Computed values

| compound | symmetry | system | method | remark | result |
|---|---|---|---|---|---|
| amorphous oxide of In and Ga in the atomic ratio 1:5 | - | In atom (neighbours O at 2.14, 2.16, 2.18, 2.18, 2.21 and 2.37 Å; nearest metal Ga at 2.97 Å; 3.99 Å from the defect) at an O vacancy (charge +2; the missing O was bonded to 3 Ga; nearest metals Ga at 1.4 Å, Ga at 2.2 Å, Ga at 2.4 Å, Ga at 3.4 Å and Ga at 3.5 Å) | LAK on r²SCAN geometries | such values missed their lab check, which had only other elements; a learned potential made the glass; the structure isn't a minimum in HSE06; includes a lasting rearrangement of the glass | ¹¹⁵In NMR quadrupolar coupling parameter C_Q -164 MHz; quadrupolar asymmetry parameter η_Q 0.85 |
| rhombohedral ZnInGaO4 | R3m | Ca on the Zn site, ordered model, neutral, 1e20 defects/cm³ | r²SCAN + T-matrix and Boltzmann transport | this method missed its lab check; the real, disordered material conducts heat much less well | phonon thermal conductivity parallel to the c-axis at T = 300 K 15.6 W/(m K) |
| the reaction HCOOH* → CHOH* + O* on Ir(111) precovered with 2.9 CH2CHCH2 per nm² | - | 1.03 nm² cell | RPBE//rev-vdW-DF2 | not checked against measurements | ΔE_rxn (species adsorbed separately) 0.65 eV |
| diffusion of the pair of substitutional Mg and a vacancy on Si sites along the (110) twin boundary in MnP-type NiSi | - | - | DFT (r2SCAN) | not checked against measurements | barrier height for diffusive migration along [001] 1.90 eV; barrier height for diffusive migration along [1-10] 1.90 eV; minimum migration barrier over directions, relative to the bulk value 0.56 eV; migration barrier in the easiest direction minus the bulk's, plus the segregation energy -0.63 eV |